| formula | functional | G [GPa] | tensile modulus [GPa] |
|---|---|---|---|
| Heusler Ni2NbGa | DFT-r2SCAN | 49 | 135 |